DFT results

Compound, Space group, Functional, DOS near EF (about ±0.4 eV) [states/eV per atom]
V₆CN₅, #10, DFT-PBEsol, 0.757
NiCoRu₂Si₈, #12, revPBE, 0.232